Calculations on a F dopant on an O site in barium titanium oxide (BaTi5O11) [No. 14] (site 4e at 0.21 0.57 0.67, in the growth that favours it most) with r2SCAN with HSE06 band edges (remark: further charges may be stable) yield a defect formation energy with EF halfway between the VBM and CBM of -1.12 eV.